compound  space group  case  theory  remark  result
amorphous In-Zn-O with In:Zn = 1:1  -  O atom (bonded to 2 In and 2 Zn; 3.13 Å from the defect) at an O vacancy (charge 0; the missing O was bonded to 3 In; nearest metals In at 2.0 Å, In at 2.3 Å, In at 2.6 Å, Zn at 3.2 Å and Zn at 3.3 Å)  LAK on r²SCAN geometries  such values missed their lab check; a learned potential made the glass; it may ionize in a larger cell  quadrupole coupling C_Q of ¹⁷O 2.45 MHz
Ti–O bond-breaking reaction between HF<sub>2</sub>⁻ and Ti(OH)<sub>3</sub>-OSi(OH)<sub>3</sub> (titanium silicate in the cluster approximation) under aqueous conditions  -  3 additional explicit water molecules, 1 M etchant, pathway in which the metal first binds the incoming group  r²SCAN-D4/SMD//B3LYP-D4  this method missed its lab check; includes the metal's uptake of water; the metal may hold too few waters; forms with a further bridge, which can be much lower, were left out  Gibbs energy of the third transition state relative to the separated reactants (H transfer, 25 °C) -46.4 kJ/mol
β-Ga<sub>2</sub>O<sub>3</sub>  -  substitutional Cl on the O site complexed with substitutional Li on the Ga site (ClO–LiGa), charge 0, spin 1/2, on the Ga site with 4 O at a mean 1.84 Å and the O site with 3 Ga at a mean 1.91 Å, about C1 symmetry, nucleus: Cl with 1 Li at 2.27 Å and 2 Ga at 2.33 to 2.35 Å, part of the defect, 3.01 Å from the atom with the most spin  r²SCAN on HSE06 geometries  -  quadrupole coupling eQVzz/h of ³⁵Cl 16.3 MHz; net spin on the atom (in its Voronoi cell) 0.014 electrons
surface reaction Al(C<sub>2</sub>H<sub>5</sub>)<sub>2</sub>(acac)(ads) → Al(C<sub>2</sub>H<sub>5</sub>)<sub>2</sub>(ads) + acac(ads) on Al/Ru-terminated RuAl(110)  -  acac: acetylacetonate  rev-vdW-DF2  -  Al-O distance in the transition state (breaking bond) 2.53 Å; magnitude of the transition state's imaginary frequency (rigid slab) 107 cm-1; net Bader charge on the adsorbate in the transition state -0.80 e; zero-point correction to the forward barrier -0.05 eV
t-HfO<sub>2</sub>:Eu (P42/nmc) with 6.25% Eu on the cation sublattice and 1.56% charge-compensating V_O on the O sublattice  -  fully relaxed, single Hf<sub>30</sub>Eu<sub>2</sub>O<sub>63</sub> SQS  HSE06 on r²SCAN+rVV10 geometries  the same calculation in r2SCAN+rVV10 missed its lab check; the tetragonal cell is distorted, and is tetragonal only on average  energy relative to the polar Pca21 phase 27.2 meV per formula unit
gas-phase dissociation Zr(NMe2)3(SMe) → Zr(NMe2)2(SMe) + NMe2  -  -  B2GP-PLYP-D3(BJ)//ωB97X-D3(BJ)  not checked against measurements  bond dissociation energy at 0 K 3.97 eV
α-cristobalite SiO<sub>2</sub>(101) with 4.9 Q3 silanols per nm²  -  etch step (*O)SiF3 + HF(g) + NH3(g) → *OH + NH3(g) + SiF4(g) (HF breaking the last Si-O back bond, with NH3 as the proton's relay; once the site has reacted with 2 HF), 1.63 nm² slab cell  ωB97M-V//r²SCAN+rVV10  r2SCAN+rVV10 missed its lab check on barriers; a higher saddle may lie on the way; a lower path may exist  activation barrier (from the adsorbed state) 0.89 eV; transition-state energy (relative to the separated reactants) -0.81 eV; reverse barrier (from an intermediate) 0.54 eV; overall barrier (largest rise from any state to a later one, desorption included) 1.60 eV
the reaction MoO2Cl2* → MoOCl2* + O* on Si-terminated Mo3Si(110) precovered with 8.9 Si per nm²  -  1.35 nm² cell  rev-vdW-DF2  this method missed its lab check on clean surfaces' barriers; an adsorbed state may be short-lived  activation barrier from the adsorbed reactant 0.44 eV
germanium dangling bond back-bonded to three germanium atoms near the interface of GeO<sub>2</sub> with Ge(111)  -  0.9 Å into the Ge from interface 2, total charge 0, reaction: Ge• + H2 → Ge-H + H  DFT-r2SCAN  one path at one site in one model; the released atom ends up bonded, not free; only H's modes are counted; not checked against measurements  zero-point correction to the forward barrier (with hydrogen) -0.148 eV; zero-point correction to the forward barrier (with deuterium) -0.105 eV; zero-point correction to the reverse barrier (with hydrogen) -0.194 eV; zero-point correction to the reverse barrier (with deuterium) -0.137 eV; zero-point correction to the reaction energy (with hydrogen) 0.046 eV; zero-point correction to the reaction energy (with deuterium) 0.032 eV
sphalerite ZnSe  -  substitutional N on the Se site complexed with the H interstitial (N<sub>Se</sub>–H<sub>i</sub>), charge 0, atom: Se with 4 Zn at 2.37 to 2.49 Å, 3.5 Å from the defect  HSE06 ΔSCF on r²SCAN geometries  such values missed their lab check, which had only other elements  core-level Se 3d binding-energy shift (relative to the perfect crystal) 0.23 eV
bond-breaking step CH<sub>3</sub>CH<sub>2</sub>I* → CH<sub>2</sub>CH<sub>2</sub>I* + hydrogen adatom on ruthenium (0001) with a preadsorbed PF<sub>3</sub> density of 2.9 nm⁻²  -  slab cell with a surface area of 1.02 nm²  optB88-vdW//rev-vdW-DF2  the same calculation in rev-vdW-DF2 missed its lab check on clean surfaces' barriers; any barrier to entering the layer is left out  energy of the transition state relative to the gas-phase reactant -0.55 eV
gaseous As2  -  name: diarsenic  binary-encounter-Bethe (BEB) theory on Hartree-Fock orbitals with an ωB97M-V threshold  this method missed its lab check  peak total electron-impact ionization cross section 8.66 Å²
amorphous Ga-Zn-O with Ga:Zn = 2:1  -  Zn atom (bonded to 4 O; 2.39 Å from the defect) at an O vacancy holding one H (charge +1; as H on metal; the missing O was bonded to 2 Ga and 2 Zn; nearest metals Zn at 1.9 Å, Ga at 1.9 Å, Zn at 2.4 Å, Ga at 2.4 Å and Zn at 3.4 Å)  LAK on r²SCAN geometries  such values missed their lab check; a learned potential made the glass  quadrupole coupling C_Q of ⁶⁷Zn -23.3 MHz
MgZnSe2  P-4m2  C on Mg's site, an ordered alloy  r²SCAN+rVV10 with HSE06 band edges  -  zero phonon line (electron capture at charge +1) 1.55 eV; relaxation energy (electron capture at charge +1) 1.12 eV
Ge(111):H with one H per top Ge  -  etch step I(g) → I (on the site's own Ge), with none of the surface's bonds parted (the first reaction of I• near the Ge-Ge back bond of (*Ge)3GeI), 1.25 nm² slab cell  rev-vdW-DF2//r²SCAN+rVV10  r2SCAN+rVV10 missed its lab check on barriers; a barrierless path may exist; a lower path may exist; another bond may react more easily; its electronic state is in doubt; semilocal DFT tends to lower or remove radicals' barriers; the saddle may be that of another motion  activation barrier (from the adsorbed state) 0.17 eV
amorphous In-Ga-O with In:Ga = 1:5  -  O atom (bonded to 3 Ga; 2.37 Å from the defect) at interstitial H (charge -1; as H on metal; nearest metals Ga at 1.5 Å, Ga at 2.7 Å, Ga at 2.8 Å, Ga at 2.9 Å and Ga at 3.1 Å)  HSE06 on r²SCAN geometries  such values missed their lab check; a learned potential made the glass; usually not the lowest form at this charge  quadrupole coupling C_Q of ¹⁷O 5.59 MHz
4H-SiC  P6<sub>3</sub>mc  substitutional Be on the C site (BeC), 4H polytype, charge +3, spin 1/2, on the quasi-cubic site of C, about C1 symmetry, nucleus: Si with 3 C at 1.82 to 1.89 Å and 1 Be at 2.24 Å, 3.4 Å from the atom with the most spin  r²SCAN on HSE06 geometries  -  net spin on the atom (in its Voronoi cell) 0.178 electrons
dissociation of adsorbed SiCl<sub>3</sub>N(C(CH<sub>3</sub>)(NCH(CH<sub>3</sub>)<sub>2</sub>))(CH(CH<sub>3</sub>)<sub>2</sub>) into adsorbed iPr-amd and adsorbed SiCl<sub>3</sub> on Co/Si-terminated CoSi<sub>2</sub>(110)  -  iPr-amd: N,N'-diisopropylacetamidinate  r²SCAN+rVV10//rev-vdW-DF2  the same calculation in rev-vdW-DF2 missed its lab check; a lower, chelated state may have been missed; only an estimate, as no saddle converged  activation barrier from the adsorbed reactant 1.01 eV
O vacancy next to 2 substitutional N on 2 neighboring O sites, near the interface of amorphous HfO<sub>2</sub> on amorphous SiO<sub>2</sub>  -  d<sub>int</sub> = 1.2 Å (in a-HfO<sub>2</sub>, from interface #1)  DFT-HSE06  one site in one model; involves a charge at which two N have bonded as N2 or its anion; the defect moves or rebonds away from this site  net spin moment (charge state +3) 1 μB; largest Hirshfeld spin of one atom, on N (charge state +3) 0.50 μB
amorphous In-Ga oxide (In:Ga = 1:1)  -  In atom (bonded to 6 O; 3.43 Å from the defect) at interstitial H (charge +1; as a hydroxyl; nearest metals Ga at 2.5 Å, In at 2.6 Å, In at 2.9 Å, Ga at 3.1 Å and Ga at 3.2 Å)  HSE06 on r²SCAN geometries  such values missed their lab check, which had only other elements; a learned potential made the glass  quadrupole coupling C_Q of ¹¹⁵In 216 MHz
otherwise clean, 2×1-reconstructed silicon(001)  -  reaction CH3* + H* → CH4(g) (recombinative desorption) at facing atoms of two dimer rows (Si-CH3 and Ge-H), A<sub>cell</sub> = 2.36 nm²  rev-vdW-DF2//r²SCAN+rVV10  not checked against measurements; a bare dimer is flat rather than buckled in some state; a structure isn't fully relaxed  reaction energy (to the adsorbed products, before desorption) 1.48 eV
antipolar orthorhombic (Pbca) Hf0.5Zr0.5O2 with Ca on 6.25% of the cation sites and compensating vacancies on 3.12% of the O sites  -  clamped to the polar phase's (111) plane at -2% biaxial strain, in its own lowest orientation, one quasi-random Hf15Zr15Ca2O62 cell  DFT-PBEsol  not checked against measurements  energy relative to the polar Pca21 film -20.3 meV per formula unit
amorphous Ga-Zn oxide (Ga:Zn = 1:2)  -  O atom (bonded to 1 Ga and 2 Zn at 1.78 to 1.96 Å), defect-free, quenched sample 5  HSE06 on r²SCAN geometries  such values missed their lab check; a learned potential made the glass; the sign means little, as η is near 1  quadrupole coupling C_Q of ¹⁷O -4.75 MHz
(111)-oriented copper with 6.1 × 10¹⁴ sulfur atoms/cm² added to its bare surface  -  recoil ejection of S from the surface, one trajectory with 4.769 eV imparted along the outward normal to the topmost atom, S, held to the surface by 3 S-Cu bonds, 0.66 nm² surface cell at 0 K  r²SCAN molecular dynamics  -  greatest force pulling the S back 3.61 eV/Å; rise of the S at the greatest force 0.69 Å; angle of its flight from the normal (as the S comes clear) 0 degrees; kinetic energy of its lateral motion (as the S comes clear) 0.00 eV; kinetic energy of the slab (as the S comes clear) 0.18 eV; largest displacement in the slab (as the S comes clear) 0.25 Å
an extra Co atom in densified amorphous SiO2  -  charge +1, mean over cells  HSE06 on r²SCAN geometries  not checked against measurements; the glass is a bond-switching model  barrier to migrate 10 Å from its lowest site 0.66 eV
AbA AbA-stacked MoSSe bilayer with the lower layer ordered S-Mo-Se and the upper layer Se-Mo-S, from the bottom  -  layers pressed together at 2 GPa, registry given from bottom to top, anions as capital letters  DFT (LDA)  not checked against measurements  energy (enthalpy) relative to AbA BcB stacking 137.24 meV per unit cell; interlayer spacing between the facing atomic planes 3.539 Å
SiMe4 adsorbed on amorphous HfO2 with 6.7 F per nm²  -  molecular adsorption, coverage 0.84 nm⁻²  r²SCAN+rVV10  one small patch, and a learned potential made the glass; the surface is metastable, as it has a lower form  net Bader charge on the adsorbate 0.04 e; vacuum level shift on adsorption -0.44 eV
bare AlN(10-10)  -  reaction GeH4(g) → GeH3* + H* (dissociative adsorption; GeH3 goes to the N atom and H to the Al atom) at two bonded surface atoms (bare Al and bare N), in-plane supercell area 1.23 nm²  rev-vdW-DF2//r²SCAN+rVV10  not checked against measurements  adsorption energy before reaction (negative if bound) -0.49 eV; reaction energy (from the separated reactants to the product) -1.88 eV; reaction energy (from the separated reactants to the product, at the best site found) -2.16 eV
abstraction reaction Ti(CH<sub>3</sub>)Cl<sub>3</sub> + SiH<sub>3</sub> → Ti(CH<sub>3</sub>)Cl<sub>2</sub> + SiH<sub>3</sub>Cl in the gas phase  -  -  ωB97M-V//ωB97X-D3(BJ)  this method missed its lab check on activation energies  activation enthalpy at 298 K (from separated reactants, doublet path) -7.7 kJ/mol
gaseous Ga(OEt)  -  name: ethoxogallium  binary-encounter-Bethe (BEB) theory on Hartree-Fock orbitals with an ωB97M-V threshold  this method missed its lab check  peak total electron-impact ionization cross section 9.95 Å²
oxygen vacancy with incorporated hydrogen near the interface between amorphous La<sub>2</sub>O<sub>3</sub> and the amorphous SiO<sub>2</sub> beneath it  -  d<sub>int</sub> = 1.8 Å (in a-La<sub>2</sub>O<sub>3</sub>, from interface #1)  DFT-r2SCAN  one site in one model; shallow levels aren't counted; the passivant doesn't stay bonded at the defect; includes a wider rearrangement of the stack  stable charge with the Fermi level at the VBM of amorphous La2O3 3 e; stable charge with the Fermi level at the CBM of amorphous La2O3 -1 e
amorphous multicomponent oxide with In, Ga and Zn cations in a mole ratio of 3:1:2  -  In atom (with a share of the trapped electrons; neighbours O at 2.28, 2.30, 2.30 and 2.45 Å; nearest metal Zn at 3.21 Å; 1.8 Å from the defect) at an O vacancy with one H 2.1 Å away (charge -1; as H on metal; the missing O was bonded to 3 In; the metals nearest to the vacant site are In at 1.8 Å, In at 2.1 Å, In at 2.5 Å, In at 3.7 Å and In at 3.7 Å)  HSE06 ΔSCF on r²SCAN geometries  not checked against measurements; a learned potential made the glass; the structure isn't a minimum in HSE06; it may ionize in a larger cell; metals trap two of the electrons, and in HSE06 such forms are almost never as stable as charge +1; without the cell's charged background, about 0.2 eV higher per unit of positive charge  core-level In 3d binding-energy shift (relative to its element's mean in the defect-free film) -0.92 eV